DFT results

Al2CuTi (P1), neutral point defect Vac(Al) (next to 9 Al and 3 Cu), calculated in a cell of 36 atoms by DFT-HSE06 → density of electronic states g(E) within roughly 0.4 eV on either side of the Fermi level 0.531 states/eV per atom
Cu4Co3 (R-3m) by DFT-PBEsol → density of electronic states g(E) within roughly 0.4 eV on either side of the Fermi level 0.909 states/eV per atom, degree of spin polarisation around E_F -59.40 %, G_Hill 79.67 GPa, polycrystalline Young's modulus (Hill) 210.1 GPa, elastic stiffness c11 343.0 GPa, elastic stiffness c12 151.6 GPa
NiMnSe3(0001) surface (R-3), t_film = 10.5 Å by DFT-PBEsol → nearest-neighbor distance averaged over all atoms 2.415 angstrom, geometric slab thickness excluding atomic radii 7.954 angstrom, shortest nearest-neighbor distance 2.394 angstrom
Bi2Mg6N (Fm-3m) by PET-MAD-S 1.6 (machine-learned potential) → G_Hill 21.52 GPa, polycrystalline Young's modulus (Hill) 56.67 GPa, elastic stiffness c11 80.34 GPa, elastic stiffness c12 37.03 GPa, elastic stiffness c44 21.44 GPa, Hill-averaged Poisson ratio 0.317
Ni3PdTiZr2P4 (Pm) by DFT-HSE06 → density of electronic states g(E) within roughly 0.4 eV on either side of the Fermi level 0.203 states/eV per atom
LiKS (P6_3/mmc) by DFT-HSE06 → ΔH_f -1.29 eV atom⁻¹
Sr2In2O5 (C2/m), (100) surface, 14.4 Å film by mBEEF → theoretical energy gap 1.89 eV
Hf2NbVN4 (Cm), (010) surface, 6.2 Å film by r2SCAN+rVV10 → work function Φ 3.55 eV
Sn3Rh2(11-20) surface (P6_3/mmc), t_film = 6.3 Å by DFT-HSE06 → theoretical energy gap 0.00 eV
Cu3Ti2Si (P6_3/mmc) by DFT-HSE06 (remark: doubtful: it includes the strain energy of another functional's geometry) → ΔH_f -0.32 eV atom⁻¹
AuAg3O4 (P-1) by DFT-PBEsol (remark: doubtful: it relaxed to a cell whose proportions differ from the given one's by over 8%) → density of electronic states g(E) within roughly 0.4 eV on either side of the Fermi level 0.352 states/eV per atom, enthalpy of mixing ΔH_mix from the C2/c end members AuO and AgO -6.382 meV per atom
Al2InAs3 (Pmn2_1) by DFT-PBEsol → directionally averaged hole effective mass (harmonic mean) 0.344 m_0, G_Hill 34.77 GPa, polycrystalline Young's modulus (Hill) 88.76 GPa, Hill-averaged Poisson ratio 0.276, theoretical Vickers hardness (H_v, empirical model) 5.251 GPa
Li3AgCu2P2S8 (C2) by SCAN (remark: doubtful: it includes the strain energy of another functional's geometry) → enthalpy of mixing ΔH_mix from the Aem2 end members Ag2CuPS4 and Li2CuPS4 0.785 meV per atom
WVNb (Imma), neutral point defect Va(W), 36-atom simulation cell, with respect to the elemental phases by rev-vdW-DF2 (remark: doubtful: it includes the strain energy of another functional's geometry) → defect formation enthalpy ΔH_f 3.55 eV
Cd3Ag3Mg2 (P-6m2), point defect Au(Cd), on 1 of 9 sublattice sites by DFT-r2SCAN (remark: doubtful) → density of electronic states g(E) within roughly 0.4 eV on either side of the Fermi level 0.268 states/eV per atom
SnCu2BaS4 (P3_121) by r2SCAN+D3(BJ) → ΔH_f -1.03 eV atom⁻¹